First-principles data

| Formula | Symmetry | System | experimental value | Method | Ionisation energy [eV] |
|---|---|---|---|---|---|
| zinc-blende GaAs | F-43m | (110) surface | ionisation energy = 5.5 eV (zinc blende, single crystal, (110) face, cleaved in UHV) | r2SCAN+rVV10 | 5.16 |
| AsS3(110) surface | P4132 | - | - | r2SCAN+rVV10 | 5.84 |
| Cd2TaNbO7(010) surface | Imma | - | - | r2SCAN meta-GGA | 6.18 |
| RaO2(001) surface | I4/mmm | - | - | r2SCAN+rVV10 | 4.40 |
| GeMoO4(100) surface | Cmmm | - | - | r2SCAN+U | 6.01 |
| HgZnBiI(001) surface | Pmma | - | - | r2SCAN+rVV10 | 5.00 |
| rock-salt CdS | Fm-3m | (100) surface | CdS (P63mc): ionisation energy = 7.21 eV | r2SCAN+rVV10 | 5.44 |
| In2AlSb3(116) surface | I-4m2 | - | - | r2SCAN+rVV10 | 4.88 |
| orthorhombic niobium oxyphosphate(001) surface | - | - | - | r2SCAN meta-GGA | 9.08 |
| rosiaite-type strontium metaantimonate(0001) surface | - | - | - | r2SCAN+rVV10 | 4.99 |
| LiBiW2O8(010) surface | P2/c | - | - | r2SCAN meta-GGA | 6.76 |
| LiCa2IBr2ClF(100) surface | P21/m | - | - | r2SCAN+rVV10 | 6.73 |
| MgBeSi2N4(010) surface | Pc | - | - | r2SCAN+rVV10 | 4.97 |
| Rb2PtH4(101) surface | P42/mnm | - | - | r2SCAN meta-GGA | 4.34 |
| CdPtO2(OH)2 | C2/m | (100) surface | - | r2SCAN meta-GGA | 4.84 |
| LaAuO2 | R-3m | (01-12) surface | - | r2SCAN meta-GGA | 4.84 |
| Cs2BaSiO4(100) surface | P21/c | - | - | r2SCAN meta-GGA | 3.25 |
| Zr5O4N4 | F-43m | (100) surface | - | r2SCAN meta-GGA | 5.34 |
| MgZnO2(010) surface | Pmc21 | - | - | r2SCAN meta-GGA | 6.51 |
| Y4Ga2O9 | P21/c | (10-1) surface | - | r2SCAN meta-GGA | 6.05 |
| defect chalcopyrite cadmium aluminum selenide(100) surface | I-4 | - | - | r2SCAN+rVV10 | 6.18 |
| lithium thioindate (LiInS2) | R-3m | (10-14) surface plane | - | r2SCAN+rVV10 | 5.87 |
| Cu2InAlO4 | P2/c | (12-1) surface | - | r2SCAN meta-GGA | 4.70 |
| InAlAs2 | Pna21 | (120) surface | - | r2SCAN meta-GGA | 5.37 |